Formula & Space group & System & Theory & Remark & γ$_{surf}$ [J/m²] \\
\hline
Y2GeAs & Cmcm & (001) surface, 7.9 Å film & PET-OMAD-S (machine-learned potential) & - & 1.2 \\
tetragonal Sr$_{2}$Cu (110) surface & I4/mmm, no. 139 & 8.0 Å thick layer & LDA & doubtful: it includes the strain energy of another functional's geometry & 0.5 \\
monoclinic lanthanum diselenide (001) surface & P2$_{1}$/c, no. 14 & 4.2 Å thick layer & r2SCAN+rVV10+SOC & doubtful: it includes the strain energy of another functional's geometry & 0.6 \\
orthorhombic CuHgSI (010) surface & Pna2$_{1}$, no. 33 & 12.5 Å thick layer & HISS & doubtful: it includes the strain energy of another functional's geometry & 0.3 \\
orthorhombic Y$_{2}$FeNiGe$_{4}$ (010) surface & Amm2, no. 38 & 6.1 Å thick layer & PBEsol & doubtful: the cells may differ in a second way, such as a distortion that only some of them made, so their differences needn't come from the stated change & 1.4 \\
tetragonal Ta$_{2}$MnRu (110) surface & P4/mmm, no. 123 & 4.3 Å thick layer & MACE-MPA-0 (machine-learned potential) & - & 2.1 \\
rhombohedral Fe$_{3}$Ni$_{5}$ (11$\bar{2}$0) surface & R3m, no. 160 & 4.9 Å thick layer & PET-OMat-S (machine-learned potential) & - & 2.4 \\
tetragonal FeSb$_{2}$O$_{6}$ (100) surface & P4$_{2}$/mnm, no. 136 & 9.4 Å thick layer & N12 & doubtful: it includes the strain energy of another functional's geometry & 1.1 \\
Ti5Ta & P-62m & (10-10) surface, 8.7 Å film & PBEsol & doubtful: the cells may differ in a second way, such as a distortion that only some of them made, so their differences needn't come from the stated change & 2.0 \\
CdZn2STe2 & P3m1 & (11-20) surface, 8.5 Å film & r2SCAN & - & 0.3 \\
monoclinic Pt$_{2}$Pd$_{2}$Ni$_{5}$ (100) surface & C2/m, no. 12 & 15.6 Å thick layer & HISS & doubtful: it includes the strain energy of another functional's geometry & 1.4 \\
Ti3Pd7 & C2/m & (100) surface, 20.6 Å film & PET-OMAD-S (machine-learned potential) & - & 2.0 \\
tetragonal K$_{3}$OBr (100) surface & P4/mbm, no. 127 & 10.9 Å thick layer & r2SCAN & - & 0.3 \\
orthorhombic Ti$_{3}$CN$_{2}$ (110) surface & Cmcm, no. 63 & 8.0 Å thick layer & HISS & doubtful: it includes the strain energy of another functional's geometry & 2.3 \\
trigonal LiSrZnF$_{6}$ (11$\bar{2}$0) surface & P312, no. 149 & 7.7 Å thick layer & PET-MAD-S 1.6 (machine-learned potential) & - & 0.6 \\
TaCo4Ga3 & I4/mmm & (100) surface, 4.1 Å film & PET-OMat-S (machine-learned potential) & - & 1.6 \\